{"formula": "Bi2Te3", "sg": "R-3m", "case": "sheet, 2 layers", "xc": "DFT-LDA", "energy of cleavage [J/m^2]": 0.30}
{"formula": "BiSbTe3", "sg": "R3m", "case": "2D form, N = 2 layers", "xc": "PBEsol+D3(BJ)", "remark": "doubtful: it includes the strain energy of another functional's geometry", "energy of cleavage [J/m^2]": 0.72}
{"formula": "BiSbSTe2", "sg": "R3m", "case": "sheet, 2 layers", "xc": "PBE+D3(BJ)", "energy of cleavage [J/m^2]": 0.53}
{"formula": "ordered WS0.5Se1.5", "sg": "Pmn21", "case": "2D form, N = 3 layers", "xc": "PET-OMAD-S+D3(BJ) (machine-learned potential)", "energy of cleavage [J/m^2]": 0.94}
{"formula": "Sc2Te3", "sg": "R-3m", "case": "2D form, N = 2 layers", "xc": "PBE+D3(BJ)", "energy of cleavage [J/m^2]": 0.45}
{"formula": "rhombohedral WS2", "case": "2D form, N = 3 layers", "xc": "PET-OMAD-S+D3(BJ) (machine-learned potential)", "energy of cleavage [J/m^2]": 0.96}
{"formula": "In2TeSe", "sg": "Pmn21", "case": "sheet, 2 layers", "xc": "rev-vdW-DF2", "energy of cleavage [J/m^2]": 0.25}
{"formula": "BiSb3Se4Te2", "sg": "Pm", "case": "2D form, N = 2 layers", "xc": "PET-MAD-S 1.6+D3(BJ) (machine-learned potential)", "energy of cleavage [J/m^2]": 0.34}